Computed values

[r²SCAN+rVV10//rev-vdW-DF2] cyclo[CH(SiI3)CHCHCHCH] adsorbed on Si-terminated C49-TiSi2(021) (axes a < c < b) (remark: the same calculation in rev-vdW-DF2 missed its lab check on binding energies): harmonic ΔG_ads at 200 °C, 10 Pa = 0.06 eV, harmonic ΔG_ads at 300 °C, 10 Pa = 0.38 eV, harmonic ΔG_ads at 400 °C, 10 Pa = 0.71 eV
[optB88-vdW//rev-vdW-DF2] atomic Cl adsorbate/Mo(110) system (remark: the same calculation in rev-vdW-DF2 missed its lab check on binding energies): harmonic ΔG_ads at 200 °C, 10 Pa = -3.35 eV, harmonic ΔG_ads at 300 °C, 10 Pa = -3.14 eV, harmonic ΔG_ads at 400 °C, 10 Pa = -2.93 eV
[r²SCAN+rVV10//rev-vdW-DF2] cyclo-C(CH2CH3)CH2CH2CH2CH2CH adsorption structure on Ru(10-15) (remark: the same calculation in rev-vdW-DF2 missed its lab check on binding energies): harmonic ΔG_ads at 200 °C, 10 Pa = -1.23 eV, harmonic ΔG_ads at 300 °C, 10 Pa = -0.94 eV, harmonic ΔG_ads at 400 °C, 10 Pa = -0.65 eV
[rev-vdW-DF2] CH4 adsorbed on the Rh(111) surface (remark: this method missed its lab check on binding energies): harmonic ΔG_ads at 200 °C, 10 Pa = 0.65 eV, harmonic ΔG_ads at 300 °C, 10 Pa = 0.80 eV, harmonic ΔG_ads at 400 °C, 10 Pa = 0.95 eV
[rev-vdW-DF2] CH3Cl* on the Si-terminated hexagonal MoSi2(10-11) surface (remark: this method missed its lab check on binding energies): harmonic ΔG_ads at 200 °C, 10 Pa = 0.66 eV, harmonic ΔG_ads at 300 °C, 10 Pa = 0.86 eV, harmonic ΔG_ads at 400 °C, 10 Pa = 1.05 eV
[optB88-vdW//rev-vdW-DF2] Si(CH3)3(OC(CH3)(CHC(CH3)(O))) adsorbed on Ir(111) (remark: the same calculation in rev-vdW-DF2 missed its lab check on binding energies): harmonic ΔG_ads at 200 °C, 10 Pa = -0.59 eV, harmonic ΔG_ads at 300 °C, 10 Pa = -0.25 eV, harmonic ΔG_ads at 400 °C, 10 Pa = 0.10 eV